Computed values

| crystal | system | method | Si–P distance to the leaving group [angstrom] | magnitude of the imaginary wavenumber [1/cm] |
|---|---|---|---|---|
| second transition state in the aqueous oxidation of the Si-P bond of SiH2(OH)-PH2 (a cluster model of phosphorus-doped silicon) by ClO⁻ | 3 further explicit waters, etchant at 1 mol/L, multistep oxidation; at this point: P-O forms, Si-P breaks and O-Cl breaks | B3LYP-D4/C-PCM | 2.364 | 242 |